DFT results

Crystal	Case	Functional	Remark	Segregation energy from the ninth atomic layer to the top atomic layer (a covered site) (negative if favourable) [eV]	Segregation energy from the ninth atomic layer to the top atomic layer (a threefold site next to one anion) (negative if favourable) [eV]	Segregation energy from the ninth atomic layer to the third atomic layer (negative if favourable) [eV]	Segregation energy from the ninth atomic layer to the fifth atomic layer (negative if favourable) [eV]	Segregation energy from the ninth atomic layer to the seventh atomic layer (negative if favourable) [eV]
H-capped GaP(001)-2×2	neutral Si atom on P's site, one H per dimer, 1.18 nm² cell	rev-vdW-DF2//r2SCAN+rVV10	r2SCAN+rVV10 missed its lab check	-0.91	-0.39	-0.50	-0.03	-0.07